We ran r2SCAN meta-GGA on a (100) thin film of WV (around 8 angstroms thick, outermost vanadium swapped out for titanium) and found that its work function is 3.9 eV.
We ran GAM on the (010) face of monoclinic AlGa3SeTe5 [#8] (film thickness 4.1 Å) and found that its ionization energy is 5.3 eV.
We ran HSE06 hybrid DFT on a Ge-for-Si substitution (Ge_Si) in a sheet of ScSiSe3 (1/8 substitution) and found that its electron affinity is 4.6 eV.
We ran GGA-PBEsol on the (100) face of tetragonal Ga2Co2Sr [#139] (film thickness 8.3 Å) and found that its magnetic moment is 0.3 μB per atom.